| Formula | Space group | Method | Energy of mixing ΔE_mix (reference states: MgSeO4 and CdSeO4, both in space group Cmcm) [meV atom⁻¹] | Hole conductivity effective mass (directional harmonic mean) [m₀] |
|---|---|---|---|---|
| monoclinic ordered Mg0.5Cd0.5SeO4 | C2/m, No. 12 | GGA-PBE | -3.775 | 1.868 |